DFT results

monoclinic HfO₂, complex formed by an interstitial H atom and a Sc dopant on a Hf site, charge 0, C1 symmetry, local vibrational mode: the 2nd highest of 3, a bend or wag of H across its bond to O by RPBE at r2SCAN's lattice => harmonic wavenumber 929 1/cm
alpha-quartz SiO₂, N dopant on an O site, charge -1, C1 symmetry, local vibrational mode: the only one, an asymmetric Si-N-Si stretch by PBEsol at r2SCAN's lattice (remark: its lab check passed, but had no case like this) => harmonic wavenumber 1283 1/cm